Calculated properties

crystal, space group, theory, remark, energy relative to the composition-weighted average of CaAu2GeS2Se2 and CaAg2GeS2Se2 in their C2 forms [meV/atom]
Ca2AgAu3Ge2S4Se4, P2, PBEsol+D3(BJ), doubtful: it includes the strain energy of another functional's geometry, 7.672